compound	space group	case	method	lowest optical phonon at the zone centre (negative if imaginary) [cm⁻¹]
BeCd$_{2}$O$_{3}$	Imm2	-2.4% biaxial strain in the (001) plane	r2SCAN meta-GGA	56.11